According to RPBE ΔSCF on r2SCAN+rVV10 geometries, a surface Al atom (bonded to 6 Ni and 4 Al, and to Br of the adsorbate; 0.1 Å below the adsorbate-free surface's top heavy atom; one of 2 alike) beside reacted Br2 (split into 2 × Br (on Al and Ni)) on bare NiAl(110) (coverage 1.08 per nm²) (remark: its lab check passed, but had no case like this; other products may be lower) has a core-level Al 2p3/2 binding-energy shift (relative to the substrate's own line) of 0.35 eV.
According to harmonic transition-state theory on RPBE//rev-vdW-DF2, the reaction Ta(N(CH3)2)5* → Ta(N(CH3)2)4* + N(CH3)2* on N-terminated ε-TaN(10-11) (remark: no saddle, as the path falls straight to the products) has a log10 of the backward rate constant in s⁻¹ (300 °C, per site at unit coverages) of -12.7 and a log10 of the reaction probability per collision from the gas (300 °C) of -16.5.